DFT results

## OH/H-terminated Si(100)-(2×1) (one of each per dimer, all OH on the same side of the dimer row), reaction MoO2Cl2 → MoOCl2(H)* + O* (in which the surface's Si-Si bond parts, with what it took from the surface in brackets), 1.18 nm² cell
r2SCAN+rVV10 results
remark: other bonds change too
interatomic distance across the newly formed O–Si bond in the relaxed product: 1.64 Å

## α-cristobalite SiO2(101) with 4.9 single silanols per nm², reaction C3H9OSi* + H* → C3H10OSi at a full inhibitor layer of (dimethylamino)trimethylsilane (bound by SiMe3(NMe2) + H* → SiC3H9* + C2H7N; 2.5 per nm²), 1.63 nm² cell
r2SCAN+rVV10 results
interatomic distance across the newly formed O–Si bond in the relaxed product: 1.76 Å